crystal, space group, method, average distance between Pb and its 6 nearest neighbours [Å], average distance between Cd and its 6 nearest neighbours [Å]
CdPbSnS3, Pm, DFT (PBE), 2.986, 2.939